Simulation summary

We ran N12-SX on SiS2 in P3221, #154 and found that its calculated E_g (direct) is 3.800 eV.
When Rb2CaThO4 in P2/m (+2.4% biaxial strain in the (010) plane) is calculated with HISS, the calculated E_g (direct) is 5.261 eV.
We ran TASK on Rb2NaInI4 in P2/m, #10 (+1.5% biaxial strain in the (100) plane, other dimensions held) and found that its calculated E_g (direct) is 4.556 eV.
We ran HSE on SiSn in Imm2 (at 4 GPa) and found that its calculated E_g (direct) is 0.568 eV.